First-principles data

Ru(cyclo[CH2CHCHCHCHCH]) adspecies on the (0001) surface of ruthenium by rev-vdW-DF2 => adsorbate net charge from Bader charge analysis -0.26 e, ΔΦ (after minus before adsorption) at one adsorbate per 1.02 nm² -1.06 eV, top harmonic vibrational frequency of the adsorbed species 3043 1/cm
Al(CH3)3(ads) on Br-precovered Mo(110) with an Br areal density of 5.3 × 10^14 cm⁻², simulation cell of 1.12 nm² in the surface plane by rev-vdW-DF2 (remark: the layer rearranges into a higher form than its reference, and a lower one may exist; an adsorbed state may be short-lived) => adsorbate net charge from Bader charge analysis -0.03 e, change in surface work function after adsorption -0.14 eV, top harmonic vibrational frequency of the adsorbed species 3018 1/cm